{"formula": "rutile SnO2", "case": "Ga_Sn-Ga_Sn associate, charge -1, spin 1/2, about Cs symmetry, nucleus: Sn with 6 O at 2.05 to 2.10 Å, 3.64 Å from the atom with the most spin", "xc": "HSE06 hybrid DFT", "remark": "the isotropic part lacks core polarization", "isotropic ¹¹⁹Sn hyperfine coupling a [MHz]": 9.79, "axial ¹¹⁹Sn hyperfine coupling b (A∥ = a + 2b) [MHz]": -0.50}